[DFT-HSE06] an O vacancy in amorphous InGaZnO4 of low density (4.75 g/cm³), mean over 3 sites with 3 In around the O site (remark: a learned potential made the glass; probably too shallow; leaves out levels buried in the valence band): occupied Kohn–Sham defect level relative to the CBM, q = 0 = -1.42 eV
[DFT-HSE06] vacant O site in amorphous In–Zn oxide (In:Zn = 1:1), 4-site average, 2 In + 2 Zn around O (remark: a learned potential made the glass; probably too shallow; leaves out levels buried in the valence band; some of its traps are shallow in r2SCAN, and may ionise in a larger cell): occupied Kohn–Sham defect level relative to the CBM, q = 0 = -0.75 eV